{"compound": "RbErS2", "space_group": "R-3m, #166", "system": "U: 5, valence: 3", "method": "r2SCAN+U, with Er³⁺ and U = 5 eV", "uppermost filled 4f level position calculated with r2SCAN + Hubbard U [eV]": -5.2, "lowest-lying empty 4f level position calculated with r2SCAN + Hubbard U [eV]": 3.5}
{"compound": "Sm3Au3Sb4", "space_group": "I-43d, #220", "system": "U: 8, valence: 3", "method": "r2SCAN+U, with Sm³⁺ and U = 8 eV", "uppermost filled 4f level position calculated with r2SCAN + Hubbard U [eV]": -8.1, "lowest-lying empty 4f level position calculated with r2SCAN + Hubbard U [eV]": 1.0}
{"compound": "Pr2ScGaO6", "space_group": "P2_1/c, #14", "system": "U: 5, valence: 3", "method": "r2SCAN+U, with Pr³⁺ and U = 5 eV", "uppermost filled 4f level position calculated with r2SCAN + Hubbard U [eV]": -1.3, "lowest-lying empty 4f level position calculated with r2SCAN + Hubbard U [eV]": 4.5}
{"compound": "HoPaO4", "space_group": "I41/amd", "system": "U: 5, valence: 3, element: Ho", "method": "r2SCAN+U, with Ho³⁺ and U = 5 eV", "remark": "with that U on Ho alone", "uppermost filled 4f level position calculated with r2SCAN + Hubbard U [eV]": -2.4, "lowest-lying empty 4f level position calculated with r2SCAN + Hubbard U [eV]": 5.5}
{"compound": "Er6PtCl10", "space_group": "P-1, #2", "system": "U: 5, valence: 3", "method": "r2SCAN+U, with Er³⁺ and U = 5 eV", "uppermost filled 4f level position calculated with r2SCAN + Hubbard U [eV]": -7.7, "lowest-lying empty 4f level position calculated with r2SCAN + Hubbard U [eV]": 1.0}
{"compound": "Tb19As7Se18", "space_group": "P1, #1", "system": "U: 5, valence: 3", "method": "r2SCAN+U, with Tb³⁺ and U = 5 eV", "uppermost filled 4f level position calculated with r2SCAN + Hubbard U [eV]": -3.5, "lowest-lying empty 4f level position calculated with r2SCAN + Hubbard U [eV]": 2.6}